First-principles data

We ran DFT-PBEsol on CSi₄ [C2/m] and found that its lattice parameter a is 11.56 Å, its unit-cell edge length b is 3.496 Å, its lattice parameter c is 8.803 Å, its mass per unit volume is 2.640 g/cm^3, its average distance from each atom to its closest neighbor is 2.025 Å and its conventional-cell β is 118.5 degrees. We ran DFT-PBEsol on a two-dimensional (2D) nanosheet of GeSc₂Te₄ and found that its lattice parameter a is 4.109 Å and its thickness between the outermost atoms is 10.28 Å.